DFT results

Q: What does PBEsol ΔSCF on r2SCAN+rVV10 geometries give for a surface Ir atom (bonded to 9 Ir, and to S of the adsorbate; 1.1 Å below the adsorbate-free surface's top heavy atom) beside intact adsorbed EtSH on Ir(111), with a quarter layer of O in fcc hollows (2×2) (coverage 0.98 per nm²) (remark: its lab check passed, but had no case like this)?
A: The Ir 4f7/2 BE (vs. E$_{F}$, one-point calibration to experiment) is 60.52 eV and the ΔE$_{B}$(Ir 4f7/2) relative to the substrate line is -0.29 eV.